When a substitutional niobium impurity on a host site 0.7 Å below the stepped (211) face of rhodium is calculated with rev-vdW-DF2, the height h of Nb above the top atoms of the bare surface is -0.68 Å, the shift of Nb from its lattice site is 0.06 Å, the d_min(Nb–Rh) is 2.60 Å, the atoms-in-molecules (AIM) charge of niobium is 1.31 e and the maximum displacement of the host atoms is 0.05 Å.

When Nb in place of one Pt atom in the top plane of the Pt(111) surface is calculated with rev-vdW-DF2, the height h of Nb above the top atoms of the bare surface is -0.11 Å, the shift of Nb from its lattice site is 0.11 Å, the d_min(Nb–Pt) is 2.67 Å, the atoms-in-molecules (AIM) charge of niobium is 1.57 e and the maximum displacement of the host atoms is 0.07 Å.

We ran rev-vdW-DF2 on Nb_Rh in RhSi(011) (structure type MnP, Si termination, depth 0.5 Å) (unit cell with b < a < c) and found that its height h of Nb above the top atoms of the bare surface is -0.09 Å, its shift of Nb from its lattice site is 0.45 Å, its d_min(Nb–Si) is 2.49 Å, its d_min(Nb–Rh) is 2.78 Å, its atoms-in-molecules (AIM) charge of niobium is 0.87 e and its maximum displacement of the host atoms is 0.19 Å.

When Nb substituting for one Si atom at a depth of 5.1 Å in Si-terminated PtSi(011) (unit cell with b < a < c) is calculated with rev-vdW-DF2, the height h of Nb above the top atoms of the bare surface is -5.03 Å, the shift of Nb from its lattice site is 0.45 Å, the d_min(Nb–Pt) is 2.54 Å, the d_min(Nb–Si) is 2.81 Å, the atoms-in-molecules (AIM) charge of niobium is 1.41 e and the maximum displacement of the host atoms is 0.65 Å.